Simulation summary

MgAg2 [Cmcm], neutral Ag vacancy (V_Ag), in the magnesium-rich limit, using a cell of 36 atoms by PET-OMat-S (machine-learned potential) => E_f 0.57 eV
Sn3GeO8 [P2] by PBEsol => lattice parameter a 4.650 Å, b-axis lattice constant 5.653 Å, c lattice constant 5.140 Å
Li3AgPCl [R3m], (11-20) surface, 10.6 Å thick film by PBEsol => conduction band minimum below the vacuum level 2.93 eV
delafossite InCuO2, (10-10) surface, 5.8 Å thick film by PBE+U => electron work function 5.53 eV
rhombohedral bismuth ferrite, Pb replacing Bi (Pb_Bi), substitution level 1/6 by PBEsol => lattice parameter a 5.523 Å, average distance from the impurity site to the 6 nearest atoms 2.529 Å, volumetric strain based on volume per atom -1.337 %
3C-SiC [F-43m], (110) surface, 10.8 Å film, hydrogen-capped by PBE => calculated band gap E_g 1.82 eV [experiment: bulk SiC (3C, F-43m): band gap = 2.2 eV (298 K)]
InAlSeTe [Pm] by PBE+D3(BJ) => effective mass of electrons 0.13 m_e
alpha-tantalum hemicarbide, (10-10) surface, 10.8 Å thick film by PET-OMat-S (machine-learned potential) => specific surface energy 3.23 J/m²
zinc-blende boron phosphide, (110) surface, 20.9 Å thick film by rSCAN (remark: doubtful: it includes the strain energy of another functional's geometry) => specific surface energy 2.10 J/m²
LaLu5ScAlO12 [Cm] by MACE-MPA-0+D3(BJ) (machine-learned potential) (remark: doubtful: the cell and its end members may not have kept one structure) => energy of mixing ΔE_mix (reference states: LaLu5Al2O12 and LaLu5Sc2O12, both in space group Cm) 26.74 meV per atom
YScInN3 [C2/m] by SCAN => calculated widest DOS gap near the Fermi level E_F 1.541 eV, calculated energy gap between occupied and unoccupied states 1.541 eV
molybdenum, (001) surface slab, thickness ~8 Å, Au replacing the outermost Mo atoms by r²SCAN => near-Fermi-level density of states (DOS, window half-width ≈ 0.2 eV) 0.885 states/eV per atom
HfZrN2 [P-6m2], (11-20) surface, 7.9 Å thick film by PBE => specific surface energy 2.46 J/m²
Ni2GeSi [Pmc21], (010) surface, 5.6 Å thick film by BLYP => electron work function 3.87 eV
Hf3Rh3Si2Ge [P3] by LDA => near-Fermi-level density of states (DOS, window half-width ≈ 0.4 eV) 0.574 states/eV per atom
Co2Ir7Ag2Cu [Pm] by PBE (remark: doubtful: it includes the strain energy of another functional's geometry) => energy of mixing ΔE_mix (reference states: Co9Ag2Cu and Ir9Ag2Cu, both in space group Pm) -17.54 meV per atom